Calculated properties

Within r2SCAN, tetragonal titanium tin oxide TiSn2O4(100) (space group No. 135) (top layer Sn (out of SnO2), then 2 O (out of SnO2) and Sn) is found to have a tensile surface stress averaged over directions of -0.2 N/m. Within r2SCAN, tetragonal Mg-Pd-Cu compound MgPd4Cu3(101) (space group No. 123) (top layer a half layer of MgCu, then 2 Pd) is found to have a tensile surface stress averaged over directions of 1.3 N/m. Within r2SCAN, L12 Pt3Ag(111) (top layer Pt3Ag, then Pt3Ag) is found to have a tensile surface stress averaged over directions of 3.8 N/m. orthorhombic potassium silver fluoride K3Ag2F7(110) (space group No. 68) (top layer F, then F, K and F) was studied in r2SCAN, where its tensile surface stress averaged over directions equals 0.4 N/m. tetragonal Nb-Pd-Zn compound NbPd3Zn2(001) (space group No. 123) (top layer a half layer of Pd, then Zn, Pd and Nb) was studied in r2SCAN, where its tensile surface stress averaged over directions equals 0.7 N/m. hexagonal Sc-Ru-Al compound Sc2RuAl3(10-11) (space group No. 194) (top layer a half layer of Ru, then 2 Al) was studied in r2SCAN, where its tensile surface stress averaged over directions equals 1.8 N/m. Within r2SCAN, orthorhombic holmium ruthenium silicide HoRuSi(001) (space group No. 62) (top layer Ho, then Si) is found to have a tensile surface stress averaged over directions of 2.8 N/m. tetragonal dysprosium nickel antimonide DyNiSb2(001) (space group No. 129) (top layer a half layer of Sb, then Dy) was studied in r2SCAN, where its tensile surface stress averaged over directions equals 1.1 N/m. orthorhombic Y-Ni-Ga compound Y2Ni2Ga(001) (space group No. 71) (top layer Y, then Ni2Ga) was studied in r2SCAN, where its tensile surface stress averaged over directions equals 3.1 N/m. Within r2SCAN+rVV10, monoclinic La6SiSe3S2(001) (space group No. 12) (top layer a half layer of Se, then La, S, La, Se and La) is found to have a tensile surface stress averaged over directions of 0.3 N/m. Within r2SCAN, orthorhombic BaSbO2Cl(010) (space group No. 63) (top layer a half layer of Cl, then Ba) is found to have a tensile surface stress averaged over directions of -0.1 N/m. Within r2SCAN+rVV10, orthorhombic SnBrCl(100) (space group No. 62) (top layer Cl, then Sn) is found to have a tensile surface stress averaged over directions of 0.0 N/m. Within r2SCAN, tetragonal V-Au-Ga compound VAuGa(101) (space group No. 129) (top layer Au, then V) is found to have a tensile surface stress averaged over directions of 0.5 N/m. trigonal hafnium zirconium carbide Hf2ZrC3(0001) (space group No. 164) (top layer a half layer of Zr, then C) was studied in r2SCAN, where its tensile surface stress averaged over directions equals -0.4 N/m. Within r2SCAN+rVV10, monoclinic Ba4Si3Br2(100) (space group No. 14) (top layer Br, then Br) is found to have a tensile surface stress averaged over directions of 0.1 N/m. Within r2SCAN, monoclinic lithium tetrachlorogallate(001) (space group No. 14) (top layer 2 Cl, then Li) is found to have a tensile surface stress averaged over directions of 0.0 N/m. Within r2SCAN, Chevrel-phase TlMo6S8(01-12) (top layer a half layer of S, then Mo) is found to have a tensile surface stress averaged over directions of 0.3 N/m. ThCr2Si2-type PrNi2As2(001) (space group No. 139) (top layer a half layer of Pr, then As) was studied in r2SCAN, where its tensile surface stress averaged over directions equals 1.1 N/m. Within r2SCAN, rhombohedral La2TeF4(10-11) (space group No. 166) (top layer F, then La) is found to have a tensile surface stress averaged over directions of 1.7 N/m. orthorhombic Ag2GeTe2S(100) (space group No. 36) (top layer Te, then Ag) was studied in r2SCAN+rVV10, where its tensile surface stress averaged over directions equals 0.3 N/m. Within r2SCAN, alpha-zinc pyrovanadate(11-1) (space group No. 15) (top layer O, then O and ZnO) is found to have a tensile surface stress averaged over directions of 1.8 N/m. Within r2SCAN, the (010) surface of Ag2Ni2AsO6 (space group C2/m) (ending in AgNiO2 over AsO2) is found to have a tensile surface stress averaged over directions of -0.8 N/m. Within r2SCAN, tetragonal Fe-Ir compound FeIr4(110) (space group No. 87) (top layer a half layer of Fe, then Ir) is found to have a tensile surface stress averaged over directions of 2.0 N/m. Within r2SCAN, tetragonal neodymium osmium boride NdOs4B4(100) (space group No. 86) (top layer B, then B and Os) is found to have a tensile surface stress averaged over directions of 0.1 N/m.